When an ordered monolayer of the thiol C6HF5S (R-SH → RS* + H*, R = pentafluorophenyl, H* on a surface anion) on bare AlN(101̄0) surface (grafting density 4.32 molecules/nm², 2 per simulation cell) is calculated with rev-vdW-DF2 (remark: this kind of calculation missed its lab check; such tilts were far too large), the mean tilt of the tails from the surface normal is 18.5 degrees.

When the dissociation of adsorbed HCOOH into adsorbed HCOO and H on CH₂CHCH₂-precovered Mo(321) (2.7 CH₂CHCH₂ per nm²) (surface cell area 1.11 nm²) is calculated with RPBE//rev-vdW-DF2 (remark: any barrier to entering the layer is left out), the energy of the transition state relative to the gas-phase reactant is -0.11 eV.

We ran DFT-r2SCAN on a Zn atom (bonded to 4 O; 2.73 Å from the defect) at interstitial H (charge -1; as H on metal; nearest metals Zn at 1.7 Å, In at 1.8 Å, Zn at 2.7 Å, Zn at 2.8 Å and Zn at 3.0 Å) in a-InGaZnO (In:Ga:Zn = 2:1:3) (remark: not checked against measurements; a learned potential made the glass; usually not the lowest form at this charge; includes a lasting rearrangement of the glass; without the cell's charged background, about 0.2 eV higher per unit of positive charge; with the core hole its sign may differ) and found that its initial-state Zn 1s binding-energy shift (relative to its element's mean in the defect-free film) is 0.16 eV and its initial-state Zn 1s binding-energy shift (relative to the same atom without the defect) is -0.07 eV.

When the reaction Sr-O + HCl → Sr-Cl + H-O of one molecule with one Sr-O bond in SrTiO₃ (amorphous) (at one 2.44 Å bond picked for a low product, with the attacked Sr bonded to 7 O, and the leaving O to 1 Ti and 3 Sr at angles of 100°, 105° and 111° to the bond, before the molecule comes) is calculated with r2SCAN+rVV10 (remark: a learned potential made the glass), the Bader charge of the attacked Sr is 1.60 e and the Bader charge of the leaving O is -1.17 e.

We ran RPBE//rev-vdW-DF2 on Ni(Me-amd)2 adsorbed on Ni/Si-terminated NiSi(111) precovered with 2.6 N(CH3)2 per nm² (1.54 nm² cell, Me-amd: N,N'-dimethylacetamidinate) (remark: the same calculation in rev-vdW-DF2 missed its lab check on clean surfaces; the surface itself rearranges; a bond is so stretched that an adsorbate may be little more than its pieces; the layer rearranges into a higher form than its reference, and a lower one may exist) and found that its adsorption energy (negative if bound) is 0.83 eV and its change in adsorption energy from the clean surface (positive if weaker) is 3.18 eV.

We ran PBEsol ΔSCF on r2SCAN geometries on Y on Al's site next to Zn on Al's site in α-Al2O3 [R-3c] (charge -1, atom: Y with 6 O at 2.04 to 2.33 Å, part of the defect) (remark: such values missed their lab check, which had only other elements) and found that its core-level Y 3d binding-energy shift (relative to Y on Al's site at charge 0) is -0.52 eV.

We ran r2SCAN+rVV10 on the reaction H2(g) + F* → H* + HF(g) (exchange with a surface group; the two bonds swap partners) at a surface Ge atom on (2×1) phase of F-covered Ge(001) (2.56 nm² surface cell) and found that its zero-point correction to the activation barrier (from the adsorbed state) is 0.00 eV, its zero-point correction to the transition-state energy (relative to the separated reactants) is 0.08 eV, its zero-point correction to the adsorption energy before reaction is 0.08 eV and its zero-point correction to the reaction energy (from the separated reactants to the separated products) is 0.12 eV.

When the La_Hf–Si_Hf complex in monoclinic hafnium dioxide [P2₁/c, no. 14] (charge -1, atom: O with 3 Hf at 2.02 to 2.14 Å, 3.2 Å from the defect) is calculated with PBEsol ΔSCF on r2SCAN geometries (remark: such values missed their lab check), the core-level O 1s binding-energy shift (relative to the same site in the perfect crystal) is -1.14 eV and the core-level O 1s binding-energy shift (relative to the mean over O's sites in the perfect crystal) is -0.90 eV.

We ran DFT-PBEsol on the 8-formula-unit BaTiO₃ perovskite supercell with 2 Sr substituted for Ba and 2 Hf for Ti (one fully relaxed SQS supercell, Cm symmetry, a_pc ≤ b_pc ≤ c_pc) (remark: not checked against measurements; the cell is polar, so this may be a frozen ferroelectric's response; includes local shifts around the defects) and found that its ionic polarization from formal charges is 21.7 μC/cm².

We ran DD-PBE0 on HSE06 geometries on Au_Si in 3C-carborundum (3C polytype, charge +2, spin 1/2, about C3v symmetry, nucleus: Si with 4 C at 1.87 to 1.88 Å, 1.88 Å from the atom with the most spin, mean of 3 alike) (remark: the isotropic part lacks core polarization) and found that its isotropic ²⁹Si hyperfine coupling a is 18.0 MHz and its axial ²⁹Si hyperfine coupling b (A∥ = a + 2b) is 0.21 MHz.

We ran r2SCAN on HSE06 geometries on the La_Zr–W_Hf complex in ordered Hf₀.₅Zr₀.₅O₂ [Pc, no. 7] (polar orthorhombic phase, Hf and Zr in alternate (001) planes, charge -2, spin 3/2, about C1 symmetry, nucleus: Zr with 7 O at 2.05 to 2.22 Å, 3.48 Å from the atom with the most spin) (remark: not checked against measurements) and found that its quadrupole coupling eQVzz/h of ⁹¹Zr is 30.1 MHz.

We ran r2SCAN+rVV10 on a surface O atom (bonded to Ru, and to Ti of the adsorbate; 0.8 Å above the adsorbate-free surface's top heavy atom) beside reacted TiBr4 (split into Br3Ti (on O and Ru) and Br (on Ru)) on Ru(0001) with a quarter monolayer of atomic oxygen adsorbed at hcp hollows in a (2×2) arrangement (coverage 0.99 × 10¹⁴ cm⁻²) (remark: other products may be lower) and found that its bond length O-Ru is 2.04 Å and its bond length O-Ti (to the adsorbate) is 1.71 Å.